HSE run on monoclinic Zr9O10 in C2, No. 5 finished: computed band gap = 0.47 eV
r²SCAN run on tetragonal Y2InGe2 (100) in P4/mbm, No. 127 finished: work function = 3.82 eV
r²SCAN+rVV10 run on Pm-3m FeCo(110) on Fd-3m Mg2GeO4(110) finished: shortest distance across = 1.79 Å, interface dipole = -0.748 eV
r²SCAN+rVV10 run on NaCl(100)/rhombohedral BaTiO3(11-20) finished: work of separation = 0.530 J/m², shortest distance across = 2.27 Å, interface dipole = -0.0166 eV
r²SCAN+rVV10 run on SnO2(101)/Ta2O5(100) finished: work of separation = 3.20 J/m², shortest distance across = 2.08 Å, interface dipole = -0.230 eV
r²SCAN run on TiRh3IrAl in P4/mmm finished: shear modulus = 137 GPa, Young's modulus = 347 GPa
r²SCAN+rVV10 run on ZnGeP2(110)/Cu2SiS3(010) finished: work of separation = 1.72 J/m², shortest distance across = 2.22 Å, interface dipole = -0.414 eV
r²SCAN run on amorphous SiO2/HfO2 stack with an oxide layer whose cations are 75% zirconium and 25% bismuth (remark: a learned potential made the glass) finished: threshold shift = -0.337 V, added thickness = 2.79 Å, energy per cation from its crystalline oxide = 0.157 eV
r²SCAN+rVV10 run on Fm-3m NaCl(110) on F-43m AlSb(110), fit 2 finished: work of separation = 0.271 J/m², shortest distance across = 2.33 Å, interface dipole = -1.67 eV
r²SCAN+rVV10 with HSE06 band edges run on SiTe2(01-11) contact to Li2Se(111), lattice match 2 (remark: this method failed a lab check: a barrier's change between two metals on one substrate) finished: electron barrier = 3.41 eV, hole barrier = 0.265 eV
r²SCAN run on ZrSi on Si(111) finished: interface energy = 0.858 J/m²
r²SCAN+rVV10 with HSE06 band edges run on GaF3(10-14)/AlF3(10-14) heterojunction, lattice match 2 finished: valence offset (film less substrate) = -0.186 eV, conduction offset (film less substrate) = -3.17 eV
r²SCAN+rVV10 with HSE06 band edges run on monolayer WSe2 on Sb(01-12) (remark: this method failed a lab check: a barrier's change between two contacts, against spectra) finished: electron barrier = 0.724 eV, hole barrier = 1.03 eV
r²SCAN run on NH4Lu2Be2F11 in R3 finished: formation energy = -3.07 eV per atom
r²SCAN+rVV10 run on Fm-3m TiN(100) on Cmcm DyCl3(001) (remark: this method failed a lab check: work of separation) finished: work of separation = 0.393 J/m²
r²SCAN with HSE06 band edges run on Ir2Si/Si(111) Schottky contact finished: electron barrier = 0.804 eV, hole barrier = 0.315 eV
r²SCAN+rVV10 with HSE06 band edges run on rhombohedral Al2O3(0001)/hexagonal MoS2(0001) heterojunction finished: valence offset (film less substrate) = -1.67 eV, conduction offset (film less substrate) = 5.08 eV
r²SCAN+rVV10 run on NaBr(100)/NdSe2(100) finished: work of separation = 0.649 J/m², shortest distance across = 2.81 Å, interface dipole = -1.47 eV
r²SCAN+rVV10 run on InGaP2(100) [zincblende (110)]/ZnIn2Se4(100) finished: work of separation = 0.558 J/m², shortest distance across = 2.44 Å, interface dipole = 0.00747 eV
r²SCAN run on SiO2 with an Au metal gate (remark: a learned potential made the glass) finished: effective work function = 4.90 eV, work function of the parted electrode = 5.15 eV, unrelaxed work of separation = 0.06 J/m²
r²SCAN+rVV10 with HSE06 band edges run on ScTaO4(110)/Y2O3(110) heterojunction finished: valence offset (film less substrate) = -0.0916 eV, conduction offset (film less substrate) = 0.0226 eV
r²SCAN+rVV10 run on AlN(11-20)/GaP(110) finished: work of separation = 1.18 J/m², shortest distance across = 1.82 Å, interface dipole = -1.00 eV
r²SCAN run on Re on amorphous HfO2 (remark: a learned potential made the glass) finished: work function of the parted electrode = 4.54 eV, unrelaxed work of separation = 2.77 J/m²
r²SCAN+rVV10 run on SnS(100)/Si(110), lattice match 2 finished: work of separation = 0.923 J/m², shortest distance across = 2.17 Å, interface dipole = -0.902 eV
r²SCAN+rVV10 run on Sb(0001)/NdCuS2(001) (remark: this method failed a lab check: work of separation) finished: work of separation = 0.409 J/m²
r²SCAN+rVV10 with HSE06 band edges run on P-3m1 MgCl2(0001) on R-3m KPrO2(0001) (remark: 4f levels left out) finished: valence offset (film less substrate) = -6.09 eV, conduction offset (film less substrate) = -4.12 eV
r²SCAN+rVV10 with HSE06 band edges run on Pt(100) contact to WO3(001) (remark: this method failed a lab check: a barrier's change between two metals on one substrate) finished: electron barrier = -0.295 eV, hole barrier = 1.96 eV
r²SCAN+rVV10 run on Cmcm ZrSi(010) on F-43m ZnS(110), fit 2 (remark: this method failed a lab check: work of separation) finished: work of separation = 0.772 J/m²
r²SCAN+rVV10 with HSE06 band edges run on Rh(001) on an Y2O3(110) (bixbyite structure) substrate finished: electron barrier = 2.59 eV
r²SCAN+rVV10 run on hexagonal YSc2Te3 in P63/mmc, No. 194 finished: bulk modulus = 67 GPa
r²SCAN+rVV10 run on Cs2O(10-14)/Rb2CaH4(001) finished: work of separation = 0.220 J/m², shortest distance across = 2.77 Å, interface dipole = -0.477 eV
r²SCAN+rVV10 with HSE06 band edges run on Fm-3m SrS(100) on F-43m TmNiSb(110) (remark: 4f levels left out) finished: valence offset (film less substrate) = -2.35 eV, conduction offset (film less substrate) = 0.684 eV